First-principles data

amorphous InGaZnO<sub>4</sub> quenched at 3 K/ps, O atom (bonded to 2 In and 1 Ga; 2.02 Å from the defect) at interstitial H (charge +1; as a hydroxyl; nearest metals Zn at 2.6 Å, Ga at 2.6 Å, Zn at 2.7 Å, In at 2.8 Å and In at 3.2 Å) by DFT (r2SCAN) (remark: not checked against measurements; a learned potential made the glass; includes a lasting rearrangement of the glass; without the cell's charged background, about 0.2 eV higher per unit of positive charge; with the core hole its sign may differ) => initial-state O 1s core-level shift (CLS) from the mean O binding energy in the defect-free film -0.08 eV, initial-state ΔBE(O 1s) vs. the same atom without the defect 0.10 eV
amorphous HfO2 between TaN(001) electrodes, model's 16 Ta atoms bonded to five N and one O in the electrode in a stack by PBEsol on r2SCAN geometries (remark: atoms' shifts narrowly missed their lab check; one small model of the interface) => average initial-state shift of the tantalum 4f binding energy with respect to its mean value inside the electrode 0.03 eV, lowest Ta 4f binding energy shift in the initial-state approximation, relative to the average binding energy in the electrode interior -0.20 eV, highest tantalum 4f core-level binding-energy shift (initial state) from the average over the interior of the electrode 0.25 eV
the reaction MoHO2Br* + H* → MoO2Br* + H2* on Mo(110) by r2SCAN+rVV10//rev-vdW-DF2 (remark: the same calculation in rev-vdW-DF2 missed its lab check) => activation energy E<sub>a</sub> (reference: reactants adsorbed separately) 1.26 eV
interstitial hydrogen close to the interface between Al<sub>2</sub>O<sub>3</sub> and GaN(0001), z = 0.6 Å into the a-Al<sub>2</sub>O<sub>3</sub> from interface 1, GaN Ga face (0001) against amorphous Al<sub>2</sub>O<sub>3</sub>, coordination 1 O (q = +1) and 1 Al (q = -1) by HISS (remark: one site in one model; its depth differs with its charge; the same calculation in HSE06 missed its lab check) => ε(+1/-1) − E<sub>VBM</sub>, GaN 3.44 eV